r2SCAN+D4 predicts that monoclinic Sb4H3Cl9 (space group Pm) has a net spin moment of 0.00 μB per atom.
r2SCAN gives monoclinic lanthanum nickel neptunium oxide (La2NiNpO6) (space group P21/c) a computed Eg^dir of 1.53 eV.
r2SCAN+rVV10 gives tetragonal thallium cadmium telluride (Tl2CdTe4) (space group I-4) a V/N of 35.9 Å³/atom.
HSE06 gives KRh2SbTe3 (space group Pm) a computed VBM–CBM gap of 0.00 eV.